{"formula": "rhombohedral Cd₅HgTe₆", "sg": "No. 146", "xc": "HSE06", "calculated maximum bandgap in the neighbourhood of the Fermi energy [eV]": 1.234, "calculated electronic gap between occupied and empty levels [eV]": 1.234}
{"formula": "orthorhombic Ba₂CuF₆", "sg": "No. 64", "xc": "DSH", "remark": "doubtful", "calculated maximum bandgap in the neighbourhood of the Fermi energy [eV]": 9.621}
{"formula": "Hf2Zr2S5Te3", "case": "As substituting for S (site 3 of 5) in a sheet, 1 in 15", "xc": "PBEsol", "N(E) within ~0.4 eV of EF [states/eV per atom]": 0.175}
{"formula": "tetragonal CsCuF₃", "sg": "No. 127", "case": "(100)-oriented surface, slab thickness = 6.4 Å", "xc": "r²SCAN+rVV10", "calculated electronic band gap [eV]": 0.98}
{"formula": "orthorhombic MnFe₂Co", "sg": "No. 25", "case": "(110)-oriented surface, slab thickness = 10.2 Å", "xc": "HSE06", "remark": "doubtful: it includes the strain energy of another functional's geometry", "surface formation energy [J/m^2]": 1.93}
{"formula": "TiNiSi4", "sg": "C2/m", "xc": "LDA", "N(E) within ~0.4 eV of EF [states/eV per atom]": 0.356}
{"formula": "orthorhombic Rb₅Au₃O₂", "sg": "No. 55", "case": "(100)-oriented surface, slab thickness = 14.6 Å", "xc": "r2SCAN", "calculated electronic band gap [eV]": 0.91}
{"formula": "monoclinic Sc₆GeSe₂S₃", "sg": "No. 12", "xc": "HSEsol", "N(E) within ~0.4 eV of EF [states/eV per atom]": 0.360}
{"formula": "Y2Sc3InN6", "sg": "C2", "case": "neutral Y-on-Sc antisite (site 1 of 3), 36-atom cell", "xc": "r2SCAN", "mean outward relaxation of the nearest neighbours around the defect [Å]": 0.069, "largest displacement of a host atom [Å]": 0.071}
{"formula": "monoclinic Cu₁₁Ga₃", "sg": "No. 6", "case": "neutral gallium monovacancy (site 2 of 2), calculated in a cell of 28 atoms", "xc": "r2SCAN", "mean outward relaxation of the nearest neighbours around the defect [Å]": -0.031, "largest displacement of a host atom [Å]": 0.074}
{"formula": "cubic Nb₆RhAu", "sg": "No. 200", "xc": "PBEsol", "N(E) within ~0.4 eV of EF [states/eV per atom]": 1.010}
{"formula": "orthorhombic K₂PtSb₂", "sg": "No. 63", "xc": "SCAN+rVV10", "remark": "doubtful: it includes the strain energy of another functional's geometry", "formation energy [eV atom⁻¹]": -0.54}
{"formula": "monoclinic Sn₃Si₄C₃", "sg": "No. 8", "case": "neutral tin monovacancy (site 1 of 3), 30-atom supercell, referenced to the pure elements", "xc": "PET-MAD-S 1.6 (machine-learned potential)", "remark": "doubtful: a label or description may not fit the structure that was computed", "E_f [eV]": -1.46}
{"formula": "tetragonal Nb₂PtNi", "sg": "No. 123", "case": "substitutional aluminum on the nickel site, site fraction 1/8", "xc": "optPBE-vdW", "N(E) within ~0.4 eV of EF [states/eV per atom]": 0.733}
{"formula": "rhombohedral VCoSi", "sg": "No. 166", "xc": "HSE06", "calculated minimum direct band gap [eV]": 0.920, "harmonic mean of the directional hole effective masses [mₑ]": 0.928}
{"formula": "PbNbO3", "sg": "Pm-3m", "case": "neutral Pb vacancy, 40-atom cell", "xc": "r2SCAN", "N(E) within ~0.4 eV of EF [states/eV per atom]": 0.316}